{"formula": "SrSnSe3", "sg": "P63/mmc", "case": "on the lattice of SrSnS3", "xc": "GGA-PBEsol", "density of states N(E) averaged over approximately EF ± 0.2 eV [states/eV per atom]": 0.444}